Relaxed structures from a DFT study of interstitial F at the Ga core of the 90° Shockley partial in GaSb (F-43m)

They can include metastable forms and reference structures, such as a clean host or a free molecule. Learned potentials proposed many of the starting structures, and made any amorphous part.

The defect in the dipole's cell (FGa288Sb288, charge -1), relaxed in r2SCAN:
577
Lattice="21.2393 -21.3152 0.0118 23.7565 21.3152 -0.032 0 0 17.3492" pbc="T T T"
Sb 22.12 -18.208 0.013
Ga 24.597 -17.311 0.01
Sb 24.49 -14.654 0.009
Sb 16.975 -14.636 0.01
Ga 19.49 -13.757 0.019
Ga 26.956 -13.72 0.002
Sb 11.884 -11.09 0.019
Sb 19.452 -11.1 0.021
Sb 26.92 -11.078 0.001
Ga 21.959 -10.209 0.011
Sb 21.99 -7.55 0.016
Sb 29.427 -7.564 -0.004
Ga 24.497 -6.658 0.008
Ga 31.917 -6.7 0.017
Ga 9.307 -6.617 0.013
Ga 16.991 -6.629 0.008
Sb 9.209 -3.954 0.011
Sb 24.629 -3.997 0.018
Sb 31.965 -4.049 0.017
Ga 4.141 -3.105 0.018
Ga 19.647 -3.115 0.01
Ga 27.133 -3.096 0.002
Sb 20.005 -0.465 -0.004
Ga 1.224 0.448 0.037
Sb 22.85 3.101 -0.003
Sb 38.35 3.065 0.006
Sb 15.513 3.224 -0.007
Ga 17.99 4.046 -0.005
Ga 25.373 4.009 -0.003
Ga 40.847 4.021 -0.01
Sb 33.098 6.608 0.023
Sb 18.063 6.681 0.003
Sb 25.496 6.667 -0.002
Ga 28.018 7.549 0.002
Ga 35.629 7.53 -0.006
Ga 20.545 7.561 -0.004
Sb 13.122 10.186 -0.016
Sb 20.57 10.208 0.002
Sb 28.061 10.212 -0.001
Ga 15.606 11.046 0.025
Ga 23.056 11.107 -0.007
Ga 30.579 11.1 0.012
Sb 23.018 13.763 -0.009
Sb 30.556 13.769 -0.006
Ga 18.051 14.575 -0.015
Ga 25.51 14.655 -0.012
Sb 25.402 17.312 -0.018
Ga 20.4 18.184 -0.017
Sb 3.763 -0.45 0.101
Ga 8.602 0.42 0.073
Ga 33.073 3.915 0.07
Sb 15.581 13.683 0.067
Ga 34.465 -3.26 0.189
Ga 14.963 0.652 0.31
Sb 34.984 -0.68 0.694
Ga 12.671 0.651 1.319
Sb 37.621 -0.653 1.92
Sb 13.234 -3.858 1.995
Sb 11.881 3.144 2.014
Sb 30.626 -11.098 2.145
Ga 13.181 -6.545 2.091
Sb 31.104 -0.495 2.123
Ga 26.275 0.46 2.095
Ga 42.509 0.473 2.141
Ga 7.034 4.049 2.116
Ga 14.291 4.139 2.128
Ga 9.416 7.59 2.097
Sb 21.646 17.287 2.15
Ga 24.113 18.193 2.147
Sb 18.388 -18.191 2.179
Ga 20.881 -17.296 2.185
Sb 20.756 -14.645 2.183
Sb 28.19 -14.626 2.151
Ga 15.66 -13.79 2.18
Ga 23.248 -13.758 2.175
Sb 15.653 -11.103 2.171
Sb 23.204 -11.103 2.176
Ga 33.124 -10.284 2.159
Ga 10.625 -10.157 2.193
Ga 18.179 -10.205 2.185
Ga 25.693 -10.205 2.174
Sb 33.113 -7.659 2.165
Sb 25.718 -7.553 2.175
Sb 10.638 -7.461 2.178
Sb 18.213 -7.534 2.192
Ga 20.741 -6.657 2.183
Ga 28.21 -6.673 2.164
Sb 5.453 -3.968 2.193
Sb 20.866 -3.993 2.192
Sb 28.31 -4.016 2.17
Ga 38.003 -3.268 2.167
Ga 30.802 -3.153 2.191
Ga 15.874 -3.058 2.155
Ga 23.392 -3.095 2.174
Ga 7.965 -3.025 2.226
Sb 16.41 -0.436 2.238
Sb 23.726 -0.444 2.152
Ga 18.901 0.439 2.2
Ga 5.083 0.453 2.248
Sb 4.596 3.097 2.168
Sb 19.144 3.097 2.17
Sb 26.634 3.107 2.153
Ga 36.935 3.865 2.167
Ga 21.639 3.997 2.169
Ga 29.204 3.97 2.161
Sb 29.294 6.644 2.162
Sb 36.886 6.573 2.156
Sb 21.759 6.653 2.166
Sb 14.35 6.751 2.166
Ga 31.839 7.509 2.205
Ga 16.844 7.556 2.173
Ga 24.256 7.561 2.166
Sb 16.851 10.189 2.188
Sb 24.3 10.22 2.165
Sb 31.869 10.204 2.178
Ga 19.326 11.085 2.17
Ga 26.805 11.116 2.164
Sb 19.286 13.732 2.169
Sb 26.785 13.779 2.16
Ga 21.759 14.635 2.16
Ga 29.294 14.682 2.165
Sb 23.768 20.851 2.16
Ga 35.587 -6.814 2.276
Sb 34.288 3.013 2.292
Sb 35.561 -4.183 2.376
Sb 7.672 -0.361 2.412
Ga 33.549 0.448 2.611
Sb 12.671 -0.381 3.86
Ga 12.091 -2.979 4.218
Sb 41.224 -0.464 4.245
Ga 29.871 0.45 4.243
Ga 38.652 0.454 4.202
Ga 10.677 4.099 4.213
Sb 10.656 6.73 4.247
Sb 22.131 -18.208 4.35
Ga 24.607 -17.308 4.35
Sb 24.484 -14.659 4.343
Sb 16.972 -14.65 4.343
Ga 19.484 -13.758 4.346
Ga 26.962 -13.771 4.335
Sb 19.447 -11.097 4.349
Sb 26.91 -11.125 4.336
Ga 29.389 -10.251 4.319
Ga 14.397 -10.152 4.33
Ga 21.957 -10.214 4.343
Sb 21.988 -7.555 4.345
Sb 29.383 -7.619 4.331
Sb 14.413 -7.461 4.304
Ga 31.881 -6.847 4.334
Ga 24.49 -6.656 4.339
Sb 31.887 -4.231 4.332
Sb 24.607 -4 4.339
Ga 4.107 -3.119 4.346
Ga 27.111 -3.107 4.331
Sb 27.383 -0.452 4.304
Ga 1.248 0.456 4.327
Sb 15.435 3.095 4.275
Sb 22.865 3.102 4.334
Sb 38.319 3.098 4.32
Sb 8.208 3.224 4.319
Ga 17.921 3.978 4.334
Ga 25.389 4.005 4.324
Ga 40.844 4.007 4.307
Sb 18.032 6.634 4.34
Sb 25.512 6.67 4.328
Ga 20.519 7.529 4.333
Ga 35.63 7.513 4.336
Ga 13.127 7.599 4.331
Ga 28.035 7.563 4.326
Sb 13.116 10.222 4.338
Sb 20.556 10.182 4.333
Sb 28.086 10.236 4.327
Ga 23.041 11.091 4.334
Ga 30.61 11.147 4.337
Sb 23.007 13.747 4.329
Sb 30.62 13.835 4.327
Ga 18.051 14.596 4.347
Ga 25.497 14.64 4.325
Sb 25.378 17.296 4.316
Ga 20.406 18.2 4.314
Sb 11.884 -11.103 4.354
Ga 16.964 -6.604 4.361
Ga 9.39 -6.496 4.357
Sb 39.214 -4.071 4.362
Sb 17.043 -3.933 4.391
Sb 9.414 -3.786 4.357
Ga 19.619 -3.091 4.36
Sb 3.755 -0.46 4.351
Sb 19.986 -0.442 4.425
Ga 15.158 0.42 4.389
Ga 22.534 0.45 4.361
Sb 30.433 3.066 4.358
Sb 33.092 6.597 4.406
Ga 15.617 11.03 4.365
Sb 15.601 13.658 4.407
Ga 34.295 -3.286 4.542
Ga 33.055 3.901 4.467
Ga 8.79 0.656 4.685
Sb 33.804 -0.692 5.065
Ga 11.073 0.64 5.688
Sb 31.154 -0.666 6.262
Sb 37.665 -0.502 6.435
Ga 42.491 0.456 6.42
Sb 11.819 3.134 6.365
Ga 9.428 7.575 6.434
Sb 18.361 -18.204 6.513
Ga 20.861 -17.311 6.515
Sb 20.743 -14.656 6.516
Sb 28.19 -14.616 6.519
Ga 23.239 -13.77 6.514
Ga 15.707 -13.738 6.51
Sb 15.677 -11.07 6.495
Sb 23.193 -11.114 6.513
Sb 30.631 -11.103 6.484
Ga 33.116 -10.251 6.519
Ga 10.624 -10.163 6.524
Ga 18.197 -10.184 6.514
Ga 25.681 -10.221 6.501
Sb 25.699 -7.571 6.506
Sb 33.108 -7.625 6.53
Sb 10.635 -7.469 6.522
Sb 18.224 -7.522 6.52
Ga 20.749 -6.651 6.511
Ga 28.191 -6.709 6.501
Ga 13.173 -6.548 6.497
Sb 28.259 -4.066 6.503
Sb 5.416 -4.005 6.503
Sb 20.866 -3.994 6.523
Sb 13.222 -3.858 6.473
Ga 30.746 -3.268 6.478
Ga 37.962 -3.167 6.51
Ga 7.909 -3.054 6.497
Ga 23.395 -3.102 6.51
Sb 23.753 -0.454 6.517
Ga 26.257 0.478 6.494
Sb 4.598 3.112 6.509
Sb 19.123 3.087 6.507
Sb 26.615 3.122 6.504
Ga 14.304 4.005 6.458
Ga 21.631 3.984 6.499
Ga 29.164 4.007 6.496
Ga 37.04 3.993 6.527
Ga 7.046 4.063 6.518
Sb 21.754 6.646 6.502
Sb 14.326 6.655 6.479
Sb 29.279 6.671 6.505
Sb 36.952 6.661 6.502
Ga 16.814 7.522 6.509
Ga 24.255 7.545 6.497
Ga 31.816 7.548 6.541
Sb 16.84 10.165 6.531
Sb 24.297 10.205 6.498
Sb 31.859 10.228 6.515
Ga 19.322 11.057 6.502
Ga 26.802 11.096 6.496
Sb 19.296 13.703 6.5
Sb 26.771 13.757 6.491
Ga 21.759 14.642 6.496
Ga 29.277 14.652 6.49
Sb 21.652 17.301 6.488
Ga 24.124 18.205 6.486
Sb 23.798 20.868 6.463
Ga 35.595 -6.802 6.58
Sb 35.568 -4.172 6.65
Ga 15.836 -3.029 6.617
Sb 7.334 -0.435 6.611
Ga 4.856 0.449 6.556
Ga 18.673 0.443 6.591
Sb 34.52 3.065 6.636
Sb 16.072 -0.355 6.734
Ga 35.238 0.493 6.945
Sb 11.07 -0.424 8.192
Ga 11.68 -3.033 8.525
Ga 30.135 0.453 8.544
Ga 10.687 4.093 8.547
Sb 14.453 -7.511 8.641
Sb 27.551 -0.455 8.596
Sb 41.384 -0.466 8.626
Ga 38.902 0.439 8.555
Sb 30.471 3.094 8.637
Sb 10.646 6.719 8.602
Ga 13.131 7.558 8.645
Sb 22.12 -18.209 8.686
Ga 24.597 -17.311 8.684
Sb 24.49 -14.654 8.682
Sb 16.975 -14.636 8.685
Ga 19.489 -13.754 8.685
Ga 26.956 -13.719 8.674
Sb 11.882 -11.092 8.697
Sb 19.45 -11.095 8.68
Sb 26.92 -11.077 8.674
Ga 14.409 -10.184 8.667
Ga 21.957 -10.206 8.68
Ga 29.412 -10.209 8.653
Sb 29.427 -7.564 8.67
Sb 21.987 -7.547 8.681
Ga 24.493 -6.657 8.677
Ga 31.917 -6.701 8.691
Ga 9.299 -6.623 8.691
Ga 16.982 -6.578 8.681
Sb 39.206 -4.1 8.655
Sb 9.181 -3.96 8.683
Sb 24.622 -3.996 8.673
Sb 31.966 -4.05 8.69
Ga 4.143 -3.104 8.691
Ga 19.592 -3.122 8.687
Ga 27.128 -3.097 8.667
Sb 20.012 -0.472 8.68
Ga 1.229 0.448 8.709
Ga 22.518 0.451 8.658
Sb 8.272 3.105 8.656
Sb 22.851 3.101 8.673
Sb 38.35 3.066 8.68
Sb 15.514 3.244 8.671
Ga 33.072 3.914 8.744
Ga 25.373 4.009 8.671
Ga 40.848 4.021 8.665
Ga 17.995 4.053 8.675
Sb 33.097 6.607 8.698
Sb 18.065 6.687 8.679
Sb 25.496 6.667 8.673
Ga 28.017 7.547 8.677
Ga 35.628 7.53 8.669
Ga 20.547 7.565 8.671
Sb 13.123 10.185 8.656
Sb 20.572 10.212 8.676
Sb 28.058 10.21 8.673
Ga 15.607 11.046 8.699
Ga 23.057 11.109 8.667
Ga 30.576 11.097 8.686
Sb 15.582 13.683 8.742
Sb 23.02 13.764 8.664
Sb 30.55 13.765 8.669
Ga 18.052 14.575 8.66
Ga 25.512 14.656 8.662
Sb 25.404 17.314 8.655
Ga 20.401 18.184 8.658
Sb 17.027 -3.925 8.818
Sb 3.77 -0.448 8.772
Ga 8.604 0.424 8.751
Ga 34.465 -3.26 8.863
Ga 14.961 0.682 9.007
Sb 34.983 -0.68 9.369
Ga 12.66 0.674 9.989
Sb 13.162 -3.895 10.623
Sb 37.621 -0.653 10.594
Sb 11.887 3.169 10.681
Sb 28.189 -14.621 10.824
Ga 23.248 -13.756 10.848
Sb 15.654 -11.103 10.845
Sb 23.203 -11.101 10.846
Sb 30.626 -11.098 10.818
Ga 33.125 -10.286 10.833
Ga 18.184 -10.215 10.848
Ga 25.692 -10.203 10.847
Sb 33.113 -7.66 10.84
Sb 18.22 -7.55 10.84
Sb 25.716 -7.551 10.846
Ga 28.209 -6.672 10.837
Ga 13.147 -6.561 10.757
Sb 20.889 -3.997 10.839
Sb 28.305 -4.016 10.838
Ga 38.003 -3.268 10.842
Ga 23.405 -3.097 10.835
Sb 31.102 -0.495 10.797
Sb 23.729 -0.445 10.826
Ga 26.276 0.46 10.769
Ga 42.512 0.473 10.814
Sb 4.595 3.097 10.842
Sb 26.633 3.106 10.827
Ga 36.934 3.864 10.842
Ga 21.648 4.008 10.845
Ga 29.202 3.967 10.835
Ga 7.029 4.055 10.789
Ga 14.299 4.157 10.814
Sb 29.291 6.641 10.837
Sb 36.885 6.573 10.831
Sb 21.764 6.662 10.842
Sb 14.351 6.765 10.84
Ga 9.417 7.59 10.768
Ga 16.846 7.563 10.848
Ga 24.26 7.565 10.841
Sb 24.302 10.224 10.84
Ga 19.329 11.089 10.845
Ga 26.806 11.117 10.839
Sb 19.289 13.735 10.844
Sb 26.784 13.779 10.835
Ga 21.762 14.637 10.835
Ga 29.292 14.683 10.842
Sb 21.65 17.289 10.825
Ga 24.118 18.194 10.822
Sb 23.772 20.853 10.833
Sb 18.389 -18.191 10.853
Ga 20.881 -17.294 10.857
Sb 20.755 -14.643 10.852
Ga 15.659 -13.789 10.855
Ga 10.613 -10.168 10.869
Sb 10.616 -7.479 10.86
Ga 20.744 -6.659 10.853
Sb 5.448 -3.968 10.868
Ga 30.798 -3.153 10.862
Ga 7.96 -3.034 10.921
Sb 16.44 -0.376 10.908
Ga 5.088 0.453 10.923
Ga 18.918 0.467 10.873
Sb 19.157 3.117 10.85
Ga 31.835 7.503 10.88
Sb 16.854 10.195 10.862
Sb 31.86 10.195 10.854
Ga 35.587 -6.814 10.951
Sb 34.287 3.012 10.966
Sb 35.56 -4.184 11.051
Sb 7.674 -0.365 11.088
Ga 15.717 -2.947 11.15
Ga 33.548 0.447 11.285
Sb 12.613 -0.309 12.529
F 14.756 -2.371 12.777
Ga 12.141 -2.928 12.869
Sb 41.226 -0.463 12.919
Ga 29.87 0.45 12.918
Ga 38.653 0.454 12.877
Ga 10.673 4.103 12.883
Sb 10.655 6.734 12.921
Sb 22.13 -18.205 13.024
Ga 24.607 -17.307 13.025
Sb 24.483 -14.658 13.018
Sb 16.972 -14.649 13.017
Ga 19.486 -13.761 13.019
Ga 26.961 -13.769 13.01
Sb 11.886 -11.102 13.028
Sb 19.449 -11.102 13.018
Sb 26.907 -11.122 13.01
Ga 29.388 -10.252 12.994
Ga 21.957 -10.216 13.016
Ga 14.398 -10.139 13.002
Sb 21.992 -7.558 13.015
Sb 29.381 -7.62 13.005
Sb 14.42 -7.447 12.971
Ga 31.88 -6.848 13.008
Ga 17.003 -6.662 13.032
Ga 24.492 -6.656 13.013
Ga 9.377 -6.483 13.033
Sb 31.882 -4.231 13.005
Sb 39.215 -4.07 13.037
Sb 24.613 -4 13.009
Sb 9.423 -3.78 13.037
Ga 4.111 -3.119 13.026
Ga 19.711 -3.109 13.037
Ga 27.115 -3.107 13.004
Sb 3.756 -0.459 13.025
Sb 27.384 -0.452 12.979
Ga 15.118 0.428 13.038
Ga 22.535 0.449 13.036
Ga 1.249 0.457 13.002
Sb 15.439 3.11 12.956
Sb 22.868 3.101 13.009
Sb 30.433 3.066 13.032
Sb 38.319 3.098 12.995
Sb 8.201 3.232 12.992
Ga 17.917 3.992 13.009
Ga 25.391 4.005 13
Ga 40.844 4.007 12.982
Sb 18.037 6.645 13.016
Sb 25.512 6.67 13.003
Ga 20.523 7.536 13.009
Ga 35.63 7.515 13.01
Ga 13.126 7.601 13.009
Ga 28.034 7.562 13.001
Sb 13.116 10.224 13.015
Sb 20.559 10.187 13.008
Sb 28.084 10.234 13.002
Ga 15.617 11.031 13.041
Ga 23.043 11.094 13.009
Ga 30.606 11.145 13.012
Sb 23.008 13.75 13.005
Sb 30.615 13.831 13.004
Ga 18.051 14.597 13.022
Ga 25.498 14.642 13.001
Sb 25.381 17.297 12.993
Ga 20.408 18.201 12.989
Sb 17.201 -4.023 13.08
Sb 19.994 -0.448 13.094
Ga 33.055 3.901 13.142
Sb 33.092 6.596 13.081
Sb 15.601 13.659 13.082
Ga 34.291 -3.287 13.216
Ga 8.759 0.663 13.375
Sb 33.803 -0.693 13.74
Ga 11.037 0.678 14.371
Sb 31.153 -0.667 14.938
Sb 11.815 3.154 15.042
Sb 13.219 -3.861 15.142
Sb 37.665 -0.502 15.109
Ga 42.492 0.457 15.094
Ga 14.306 4.012 15.132
Ga 9.429 7.572 15.112
Sb 23.799 20.869 15.138
Sb 18.361 -18.204 15.187
Ga 20.861 -17.309 15.191
Sb 20.742 -14.654 15.193
Sb 28.188 -14.614 15.195
Ga 23.239 -13.769 15.19
Ga 15.706 -13.737 15.184
Sb 15.677 -11.068 15.167
Sb 23.191 -11.113 15.189
Sb 30.63 -11.105 15.16
Ga 33.116 -10.251 15.195
Ga 10.622 -10.163 15.195
Ga 18.207 -10.213 15.197
Ga 25.681 -10.22 15.177
Sb 18.244 -7.56 15.201
Sb 25.699 -7.571 15.183
Sb 33.107 -7.624 15.205
Sb 10.633 -7.471 15.19
Ga 20.763 -6.663 15.188
Ga 28.191 -6.709 15.177
Ga 13.168 -6.543 15.164
Sb 28.256 -4.066 15.18
Sb 5.418 -4.007 15.187
Sb 20.92 -4.006 15.208
Ga 30.744 -3.268 15.154
Ga 37.96 -3.167 15.184
Ga 7.916 -3.066 15.163
Ga 23.433 -3.102 15.195
Ga 15.831 -3.028 15.151
Sb 23.756 -0.452 15.193
Ga 4.849 0.448 15.235
Ga 18.662 0.441 15.249
Ga 26.259 0.479 15.171
Sb 4.597 3.111 15.184
Sb 19.123 3.085 15.175
Sb 26.617 3.122 15.179
Ga 21.63 3.983 15.171
Ga 29.165 4.007 15.172
Ga 37.04 3.993 15.202
Ga 7.044 4.066 15.193
Sb 21.754 6.645 15.176
Sb 14.326 6.66 15.161
Sb 29.279 6.67 15.18
Sb 36.952 6.66 15.177
Ga 16.813 7.525 15.185
Ga 24.255 7.544 15.172
Ga 31.815 7.548 15.216
Sb 16.84 10.167 15.207
Sb 24.296 10.205 15.174
Sb 31.859 10.227 15.189
Ga 19.322 11.058 15.178
Ga 26.801 11.095 15.172
Sb 19.296 13.704 15.175
Sb 26.769 13.756 15.168
Ga 21.76 14.643 15.171
Ga 29.274 14.65 15.165
Sb 21.653 17.302 15.163
Ga 24.124 18.206 15.162
Ga 35.594 -6.802 15.255
Sb 35.566 -4.171 15.324
Sb 7.319 -0.448 15.294
Sb 34.52 3.065 15.311
Sb 16.068 -0.361 15.377
Ga 35.238 0.493 15.619
Sb 11.07 -0.42 16.866
Ga 11.718 -3.02 17.208
Ga 38.902 0.439 17.229
Ga 30.136 0.453 17.22
Ga 10.687 4.091 17.232
Ga 14.41 -10.185 17.341
Ga 29.412 -10.21 17.328
Sb 14.45 -7.51 17.309
Sb 39.205 -4.1 17.329
Sb 17.096 -3.972 17.34
Sb 27.553 -0.454 17.273
Sb 41.384 -0.466 17.301
Ga 22.516 0.452 17.333
Sb 8.271 3.102 17.328
Sb 30.472 3.095 17.312
Sb 10.646 6.717 17.283
Ga 13.13 7.559 17.324
